Simulation summary

Formula, System, Method, Result
cubic Laves phase Cr2Ti, "(311) slab, without spin polarization", DFT (r2SCAN), surface energy 3.21 J m⁻²
eta-phase (Ni2Nb3Si), -, DFT (r2SCAN), volumetric mass density 8.13 g/cm^3; atomization energy per atom 5.95 eV atom⁻¹; density of states at the Fermi energy 0.717 per eV per atom